Formula; Symmetry; System; Method; Remark; γ_surf [J/m²]
Mg₂CdSe₃; Cmc2₁; (3 1 0) slab; r²SCAN; -; 0.44
CuSi₁₅N₃₂; R3̄; (1 1 1̄) slab; r²SCAN; -; 2.27
YReB₄; Pbam; (0 4 1) slab; r2SCAN+rVV10; -; 2.60
AgCdInSe3; Cm; (100) surface; r2SCAN+rVV10; may be polar; 0.52
Hf₃Cu₃N; Fd3̄m; (1 1 1) slab; r²SCAN; -; 2.03
Bi₃SbS₆; P2₁/m; (1 0 1̄) slab; r2SCAN+rVV10; -; 0.35
Ni₆SiS₂; I4̄m2; (0 0 1) slab, no spin; r²SCAN; -; 0.85
YInO3; P63cm; (11-20) surface; r2SCAN+rVV10; -; 1.20
LaMn2P2; I4/mmm; (001) surface; r²SCAN; -; 1.03
FeIr3; I4/mmm; (110) surface; r²SCAN; -; 2.81
LaPd₂In₂; P2₁/m; (0 0 1) slab; r²SCAN; -; 1.03
Cu3Au-type NbIr₃; -; (2 1 1) slab; r²SCAN; -; 3.30